First-principles data

Crystal & Space group & Functional & Electron density-of-states effective mass [m_0] & 300 K effective density of conduction-band states NC [per cm³] & Splitting between the lowest and second-lowest conduction bands [eV] & mh* [m_0] & Density of states effective mass of holes [m_0] & VB effective density of states at 300 K [per cm³] \\
\hline
Ba2 Cu2 O3 & C2/m & DFT-r2SCAN & 1.1 & 2.8e+19 & 0.52 & 6.4 & 21 & 2.4e+21 \\
Au1 Cs1 I1 Rb1 & R3m & r2SCAN+rVV10 & 0.49 & 8.6e+18 & 1.41 & 4.9 & 12 & 1.1e+21 \\